With HSE06, we obtain for a titanium–nitrogen defect pair (Ti$_\text{Si}$–N$_\text{C}$) in 4H-SiC (4H polytype, charge 0, spin 1/2, on the hexagonal site of C and the quasi-cubic site of Si, about Cs symmetry, nucleus: Si with 4 C at 1.83 to 1.90 Å, 3.11 Å from the atom with the most spin, mean of 2 alike) (remark: rough, as it's sensitive to the k-mesh; the isotropic part lacks core polarization) a principal ²⁹Si hyperfine value (smallest in size) of -25.1 MHz, a principal ²⁹Si hyperfine value (middle in size) of -25.6 MHz and a principal ²⁹Si hyperfine value (largest in size) of -29.5 MHz.
With HSE06, we obtain for a substitutional bismuth impurity (Bi$_\text{Si}$) in Si (charge 0, spin 1/2, about Td symmetry, nucleus: Si with 3 Si at 2.33 Å and 1 Bi at 2.63 Å, with the most spin, mean of 4 alike) (remark: the cell is far too small for this state; the isotropic part lacks core polarization) a principal ²⁹Si hyperfine value (smallest in size) of 1.09 MHz, a principal ²⁹Si hyperfine value (middle in size) of 1.09 MHz and a principal ²⁹Si hyperfine value (largest in size) of -14.6 MHz.